Simulation summary

At the r²SCAN+rVV10 level, SrZnSnSe4 (I222, #23) shows a ΔE_f of -1.08 eV atom⁻¹.